When a Zn atom (bonded to 4 O; 3.54 Å from the defect) at interstitial H (charge +1; as a hydroxyl; nearest metals Ga at 2.4 Å, In at 2.7 Å, Ga at 3.3 Å, Zn at 3.5 Å and Ga at 3.7 Å) in low-density amorphous structure of InGaZnO₄ at 4.75 grams per cubic centimetre is calculated with HSE06 on r²SCAN geometries (remark: such values missed their lab check; a learned potential made the glass), the quadrupole coupling C_Q of ⁶⁷Zn is 30.8 MHz.